Simulation summary

Task: estimate the RPBE on rescaled r²SCAN geometries result for the Al-O pair (Al on Cu's site and interstitial O) in Cu (Fm-3m) (108-site supercell, 3.24 Å apart, sharing 3 host neighbours, O beside 6 Cu) (remark: not checked against measurements).
Answer: binding energy (positive for attraction) -0.042 eV